Within LAK on r²SCAN geometries, an O atom (bonded to 1 In, 2 Ga and 1 Zn; 2.89 Å from the defect) at an O vacancy holding two H (charge 0; as two H on metals; the missing O was bonded to 1 In, 1 Ga and 1 Zn; nearest metals Zn at 2.1 Å, In at 2.1 Å, Zn at 2.7 Å, Ga at 3.0 Å and Ga at 3.1 Å) in amorphous InGaZnO4 (cooled at 3 K/ps) (remark: such values missed their lab check; a learned potential made the glass; the sign means little, as η is near 1) is found to have a quadrupole coupling C_Q of ¹⁷O of -2.72 MHz.